antiperovskite La3InN (Pm-3m); r²SCAN; intrinsic resistivity at 300 K 40 uOhm cm
GeSeS (Pmm2); HSE06+SOC; intrinsic Saa(600 K) -23 μV/K; intrinsic Saa(900 K) 32 μV/K; intrinsic Sbb(600 K) -546 μV/K; intrinsic Sbb(900 K) -435 μV/K; intrinsic Seebeck coefficient along the c axis at 600 K -885 μV/K; intrinsic Seebeck coefficient along the c axis at 900 K -661 μV/K
CaCl2-type platinum dioxide, 300 K; r²SCAN; median group velocity vg of the heat carriers in the most thermally resistive direction 2.6 km/s; median τ of heat-carrying phonons along the direction of lowest κ 49 ps
NiCu2Zn (P4/mmm); r²SCAN; plasma frequency 6.0 eV; root-mean-square Fermi velocity 0.81 ×10⁶ m/s; electron–phonon coupling-weighted log-average phonon energy ħω_log 18 meV; ħω̄_2 20 meV; λ⟨ω²⟩ 47 meV²; phonon energy ħω where cumulative λ(ω) reaches λ/2 19 meV
CoMn2O6 (C2/m), 300 K; r2SCAN+U+rVV10; median group velocity of heat-carrying phonons along the direction of highest thermal conductivity 4.5 km/s; κ-weighted median phonon lifetime for transport along the most conductive direction 16 ps
Cu2ZnSiTe3S (Cm); r²SCAN; constant-volume specific heat (Cv, 298 K) 0.293 J/g·K
Ba3P14 (P21/c); r²SCAN; average frequency weighted by the Ba partial VDOS 71 1/cm; average frequency weighted by the P partial VDOS 275 1/cm
Ca5SnTe6 (C2/m), 300 K; r2SCAN+rVV10; lattice thermal conductivity along the a axis 4.5 W/(m·K); lattice thermal conductivity along the b axis 4.1 W/(m·K); c-axis phonon thermal conductivity kph 4.5 W/(m·K)
BaBiAlO4 (P21/m); HSE; high-frequency relative permittivity 3.41; optical index n 1.85; linear birefringence 0.027; optical reflectivity at photon energies below Eg 0.088; electronic polarizability 13.0 Å³ per formula unit
CaLa2ZrO6 (R3); r²SCAN; phonon free energy at 50 K 55 meV atom⁻¹; phonon free energy at 100 K 53 meV atom⁻¹; phonon free energy at 200 K 41 meV atom⁻¹; phonon free energy at 298 K 22 meV atom⁻¹; phonon free energy at 600 K -77 meV atom⁻¹; phonon free energy at 1000 K -264 meV atom⁻¹
CuSO4·H2O (P-1); r²SCAN; constant-volume specific heat (Cv, 298 K) 0.725 J/g·K
LiInO2 (I41/amd), electrons; r2SCAN+SOC; Seebeck coefficient at 600 K and a carrier concentration of 1e+18 cm⁻³ -432 μV/K; Seebeck coefficient at 600 K and a carrier concentration of 1e+19 cm⁻³ -239 μV/K; Seebeck coefficient at 600 K and a carrier concentration of 1e+20 cm⁻³ -85 μV/K